## amorphous InGaZnO4 quenched at 270 K/ps, Zn atom (bonded to 5 O; 3.68 Å from the defect) at interstitial H (charge +1; as a hydroxyl; nearest metals Zn at 2.5 Å, Zn at 2.5 Å, In at 2.7 Å, Ga at 3.0 Å and Ga at 3.0 Å)
r²SCAN results
remark: not checked against measurements; a learned potential made the glass; without the cell's charged background, about 0.2 eV higher per unit of positive charge; with the core hole its sign may differ
Zn 1s binding energy shift without final-state effects, relative to the Zn average in the defect-free film: 0.13 eV
initial-state zinc 1s core-electron binding energy minus that of the same atom without the defect: 0.08 eV